First-principles data

Compound & Case & Method & Remark & net energy of relocating that O atom into the electrode [eV] \\
\hline
MoSi₂(001)/Pca2_1-Hf₀.₅Zr₀.₅O₂(001)/MoSi₂(001) junction in short circuit with Si termination of both electrodes & 8 cation planes thick, ordered alloy, tetragonal MoSi2 strained to fit the film, abrupt single-domain model, polarization counted from cubic fluorite, polarized from bottom to top, with one O moved from the film's outermost layer into the electrode at the bottom interface, one per 53 Å², neutral cell & spin-polarized r2SCAN+rVV10 on geometries relaxed without spin & not checked against measurements; an unfinished lab check has two electrodes in the wrong order & 3.76 \\